Calculated properties

Ba4OBr3Cl3 (P63mc) by r²SCAN+rVV10 -> d_h 8.9 pC/N, minimum principal converse piezoelectric coefficient d with the field along the polar axis -7.7 pC/N, largest shear piezoelectric strain constant 26.3 pC/N, largest squared coupling factor of the thickness-shear mode 8.3 %